Calculated properties

| Compound | Symmetry | System | Method | Remark | Result |
|---|---|---|---|---|---|
| monoclinic (P21/c) ZrO2 with Al on 6.25% of the cation sites and Ta on 6.25% of the cation sites | - | clamped to the polar phase's (001) plane at 0% biaxial strain, in its own lowest orientation, one quasi-random Zr28Al2Ta2O64 cell | LDA | not checked against measurements | shortest edge length of the pseudo-cubic unit cell 4.977 Å; second-longest pseudocubic lattice parameter 5.205 Å; longest pseudocubic lattice parameter 5.208 Å |
| decomposition of surface-bound Mo(OH)Cl4 to surface-bound MoOCl4 and hydrogen adatom on Mo(321) | - | - | rev-vdW-DF2 | this method missed its lab check | activation energy from the adsorbed reactant 0.82 eV |
| a-SiO2 slab with 4.1 surface OH per nm² | - | MoO2Br2 adsorbed on a full inhibitor layer of bis(dimethylamino)dimethylsilane (bound by SiMe2(NMe2)2 + H* → SiC4H12N* + C2H7N; 2.1 per nm²), 10 Pa gas pressure, 1.45 nm² cell | transition-state theory on r2SCAN+rVV10 | not checked against measurements; one patch of a glass that a learned potential made; the slab has a lower form; with estimated vibrations | log10 of the equilibrium fractional coverage of the molecular (non-dissociated) precursor state at 400 °C, ignoring its reactions -7.8 |
| layered hexagonal (held flat) GaN with B on 4.17% of the cation sites | - | clamped to the wurtzite phase's (0001) plane at 0% biaxial strain, one quasi-random Ga46B2N48 cell | r2SCAN+rVV10 | - | CN_eff(Ga) 3.1; d_mean(Ga), bond length 1.849 Å; CN_eff(B) 3.0; d_mean(B), bond length 1.482 Å; CN_eff(N) 2.9; d_mean(N), bond length 1.806 Å |
| CoSi2 | Fm-3m | fluorite-type structure, in tension along [210], other stresses relaxed | RPBE | past the first instability in r2SCAN | true stress at 27.5% elongation 26.5 GPa; true stress at 30% elongation 27.3 GPa; true stress at 32.5% elongation 27.6 GPa; true stress at 35% elongation 27.4 GPa; true stress at 37.5% elongation 26.9 GPa |
| a-InGaZnO4 (cooling rate 270 K/ps) | - | O atom (bonded to 1 In, 1 Ga and 1 Zn at 1.82 to 2.11 Å), melt-quench model no. 6, without defects | r2SCAN with semicore states | such values missed their lab check; a learned potential made the glass | ¹⁷O QCC (C_Q) 5.43 MHz |
| reaction of [Hf(OH)6]²⁻ with H4SiO4 in water to give [Hf(H3SiO4)(OH)5]²⁻ and H2O | - | ligand, in any protonation state: silicate | r2SCAN-D4/SMD//B3LYP-D4 with 12 explicit outer waters | not checked against measurements, and ωB97M-V/SMD's mean absolute error on binding constants is 1.8 log units; a structure keeps a stray imaginary mode | logarithm of the equilibrium constant (log_10 K) at 25 °C 4.3 |
| gaseous SiH3(dmae) | - | name: (2-dimethylaminoethoxy)silane | binary-encounter-Bethe (BEB) theory on Hartree-Fock orbitals with an ωB97M-V threshold | not checked against measurements | ionization rate constant Kiz for Maxwellian electrons at Te = 2 eV 3.7e-16 m³/s; ionization rate constant Kiz for Maxwellian electrons at Te = 3 eV 2.9e-15 m³/s; ionization rate constant Kiz for Maxwellian electrons at Te = 5 eV 2e-14 m³/s; ionization rate constant Kiz for Maxwellian electrons at Te = 10 eV 1.1e-13 m³/s |
| a shorted capacitor of wurtzite Al0.67Sc0.33N (0001) between SrO-ended SrRuO3(001) electrodes | - | 8 cation planes thick, ordered alloy with zigzag chains of the rarer cation, cubic perovskite SrRuO3 strained to fit the film, abrupt single-domain model | r2SCAN+rVV10 | not checked against measurements | lower principal misfit strain in the electrode fitted to the film (+ tensile, − compressive) 1.7 %; major principal strain imposed on the electrode to fit the film (positive in tension) 6.2 % |
| aluminum nitride AlN | P63mc | Sb solute atom at an Al lattice site near the I2 SF on (0001), q = 0 | r2SCAN | - | Bader charge of Sb at the site nearest the fault plane 1.46 e; shortest interatomic distance from Sb at the site adjacent to the fault plane (closest site) 2.088 Å; Bader charge of Sb far from the fault 1.51 e; nearest-neighbor distance of Sb far from the fault 2.097 Å; ΔV_rel at a site remote from the fault plane 12.5 Å³ |
| cluster of 6 tungsten atoms on a bare (10-10)-oriented wurtzite ZnO substrate | - | unreacted with the surface | HSE06+D3(BJ)//r2SCAN+rVV10 | the same calculation in r2SCAN+rVV10 missed its lab check; a larger cell may hold a lower, longer shape; rests on an intact structure that is metastable against reacting with the surface; the program warned about an electronic state; the flat form isn't level | energy of the heaped or upright form less the flat-lying form -0.41 eV |
| H/Si(110) | - | loss peak (mostly the Si-H stretch of SiH bonded to Ge and two Si) in the infrared difference spectrum (after less before, reacting groups only, field normal to the surface, 20 cm-1 line width) of the step H* + H* → H2(g) (at two bonded surface atoms (Ge-H and Ge-H)), simulation cell of 1.3 nm² | r2SCAN+rVV10 | not checked against measurements; this method's intensities are noisy on Si and Ge, and weak ones by twofold or more; the product may have lower forms | per-cell reduction in infrared intensity IIR, from peak height as a single-line equivalent 9.9 km/mol |